Simulation summary

Formula  Case  Theory  Remark  Electron affinity χ (two-surface average) [eV]
a free-standing (112) film of 8 cation layers cut from tetragonal (P42/nmc) HfO2  indexed on a 3.6 × 3.6 × 5.2 Å cell, with 4 H2O taken up on each face per 36 Å² cell  one-shot HSE06 on r2SCAN+rVV10 orbitals and geometries  not checked against measurements; it may have no barrier to the lower form; sensitive to the arrangement of H; only metastable; the k-mesh can miss a band edge  0.77